Compound	Symmetry	Case	Theory	Result
Sr2BiTaO6	Fm-3m	-	HSE06	theoretical direct band gap 3.312 eV; reciprocal of the direction-averaged inverse hole effective mass 0.340 m_e
Cs2KSnOF5	I4mm	-2.4% uniaxial strain along [110], other dimensions held	HSE06	theoretical direct band gap 4.775 eV; E_strained − E_unstrained 3.023 meV per atom; uniaxial stress σ (positive in tension) -1.802 GPa